Computed values

HfW3O8 in P1, no. 1
functional: PBE
enthalpy of formation: -2.02 eV/atom

CaMgH4 in P2_1/m, no. 11, (001) face, 12.0 Å thick
functional: HSE06@PBE
calculated Eg: 3.86 eV

Y2ScInN4 in I4/mmm, no. 139, neutral native yttrium interstitial, 32-atom supercell, referenced to the pure elements
functional: PBE
energy of formation: 7.06 eV

α-SnO in P4/nmm, sheet, 5 layers
functional: LDA
electron affinity: 4.28 eV
measured: SnO (P4/nmm): electron affinity 3.8 eV (printed film about 4 nm thick, UPS)

rutile TiO2 in P42/mnm, Cl substituting for O, 1 in 16
functional: PBE
calculated maximum gap around the Fermi energy: 1.898 eV
calculated ε(lowest unoccupied) − ε(highest occupied): 0.000 eV
measured: undoped TiO2 (rutile, P42/mnm): band gap 3.1 eV (bulk)

WTaGeSi3 in P4mm, no. 99
functional: PBEsol
cell volume per atom: 14.3 Å³/atom

InGaS2 in R3m, no. 160
functional: PET-MAD-S 1.6+D3(BJ) (machine-learned potential)
C44: 12.05 GPa
Poisson's ratio (Voigt–Reuss–Hill average): 0.256

Ir4AlGa3 in Im-3m, no. 229
functional: PBEsol
Voigt–Reuss–Hill shear modulus: 64.01 GPa
aggregate Young's modulus Y (VRH): 176.8 GPa
maximum zone-centre vibrational frequency of the computational cell: 298.6 1/cm
IrGa–IrAl mixing energy (Pm-3m endmembers as reference): 8.800 meV/atom
Poisson's ratio (Voigt–Reuss–Hill average): 0.381
longitudinal sound velocity vl (polycrystalline): 4.670 km/s

ε-indium monoselenide in P-6m2, no. 187, bismuth-on-selenium substitution (site 1 of 2), doped with 6.25% bismuth
functional: revPBE+D3(BJ)
remark: doubtful
net μ_spin per cell: 0.001 Bohr magnetons
maximum local spin moment: 0.000 Bohr magnetons

tetragonal silver indium sulfide, (110) face, 6.2 Å thick
functional: PBEsol+D3(BJ)
ionization energy: 5.90 eV

GaAlPAs in Pmm2, neutral Ga-on-As antisite, 32-atom cell
functional: rSCAN
remark: doubtful
net μ_spin per cell: 0.222 Bohr magnetons
maximum local spin moment: 0.048 Bohr magnetons

VNbO4 in I4_1md, no. 109
functional: PBEsol
cell volume per atom: 10.8 Å³/atom

B2 ruthenium monosilicide
functional: LDA (VWN)
electronic density of states near the Fermi level (within about 0.4 eV): 0.159 states/eV per atom

LiZn, (111) slab, ca. 14 Å thick, outermost zinc exchanged for aluminum
functional: PBEsol
vacuum work function: 4.27 eV

MnBi2Te4, two-dimensional structure
functional: LAK
ionization energy: 4.99 eV

Ga4TeSe2S in P3m1, no. 156, antimony-on-selenium substitution (site 1 of 2), on 1 of 8 sublattice sites
functional: r2SCAN
remark: doubtful: it includes the strain energy of another functional's geometry
substitution energy E_sub: 2.13 eV

ScInAlN3 in P3m1, no. 156, neutral aluminum vacancy, 24-atom supercell, referenced to the pure elements
functional: PBE
energy of formation: 7.04 eV

anti-Ruddlesden-Popper Ca4Sb2O, neutral calcium vacancy (10-fold site), 35-atom supercell, referenced to the pure elements
functional: PBEsol
energy of formation: 3.95 eV

Hf2Te3S3, selenium-on-sulfur substitution (next to 2 Hf and 2 Te) in a sheet, doped with 8.33% selenium
functional: r2SCAN
remark: doubtful: this method may have relaxed the cell to another structure than the given one
electronic density of states near the Fermi level (within about 0.4 eV): 0.117 states/eV per atom

In5GaSe6 in Cm
functional: PET-MAD-S 1.6+D3(BJ) (machine-learned potential)
remark: without LO-TO splitting
highest Γ-point phonon frequency: 259 1/cm

Nb2CS2, two-dimensional structure
functional: LDA
unit-cell parameter a: 3.222 angstrom
vertical height h between the lowest and highest atoms: 5.619 angstrom

TaWO4 in Cmmm, no. 65, (100) face, 3.5 Å thick
functional: PBEsol
average nearest-neighbor distance: 1.954 angstrom
z_max − z_min of the slab's atomic positions: 2.678 angstrom
shortest interatomic distance: 1.923 angstrom

trigonal tellurium, (0001) face, 11.9 Å thick
functional: LDA
ionization energy: 5.43 eV
measured: Te (P3121): ionisation energy 4.9 eV (sum of gap and electron affinity)

HfNbO4 in P-4m2, V substituting for Hf, 1 in 4
functional: PET-MAD-S 1.6 (machine-learned potential)
substitution energy E_sub: 3.87 eV